DFT results

DFT (r2SCAN) predicts that an In atom (bonded to 5 O; 3.04 Å from the defect) at interstitial H (charge -1; as a hydroxyl; nearest metals Zn at 2.3 Å, Zn at 2.4 Å, Zn at 2.7 Å, In at 2.7 Å and In at 3.0 Å) in a-In-Zn-O (cation ratio In:Zn = 2:1) (remark: such values missed their lab check, which had only other elements; a learned potential made the glass; it may ionize in a larger cell; metals trap two of the electrons, and in HSE06 such forms are almost never as stable as charge +1) has a ¹¹⁵In quadrupole coupling C_Q (eQV_zz/h) of -189 MHz and a quadrupole asymmetry parameter η of 0.46. HSE06 on r2SCAN geometries gives an In atom (bonded to 6 O at 2.08 to 2.33 Å) in amorphous In-Ga-Zn oxide (In:Ga:Zn = 2:1:3) (defect-free, quenched sample 5) (remark: such values missed their lab check, which had only other elements; a learned potential made the glass) a ¹¹⁵In quadrupole coupling C_Q (eQV_zz/h) of 117 MHz. DFT (r2SCAN) predicts that an In atom (bonded to 5 O at 2.03 to 2.29 Å) in amorphous In-Ga-Zn oxide (In:Ga:Zn = 3:2:1) (defect-free, quenched sample 6) (remark: such values missed their lab check, which had only other elements; a learned potential made the glass) has a ¹¹⁵In quadrupole coupling C_Q (eQV_zz/h) of 174 MHz and a quadrupole asymmetry parameter η of 0.78.